DFT results

MgMo2O5 in #63 by r2SCAN+U => average Bader volume of Mg 4.9 Å3, average Bader volume of Mo 11.3 Å3, average Bader volume of O 14.6 Å3